{"formula": "La4PtNi3", "sg": "Pmm2", "xc": "r2SCAN+rVV10", "electronic density of states near the Fermi level (within about 0.4 eV) [states/eV per atom]": 0.761}
{"formula": "CsHgBrI2", "sg": "P2_1/m", "xc": "PBEsol", "formation energy [eV/atom]": -1.05}
{"formula": "ilmenite-type calcium stannate", "case": "Co incorporated on the Sn sublattice, 1 in 8", "xc": "HSE06", "substitutional energy [eV]": 3.55}
{"formula": "In3AlN2As2", "sg": "Pm", "xc": "PET-OMat-S (machine-learned potential)", "volume per atom [A^3/atom]": 23.0}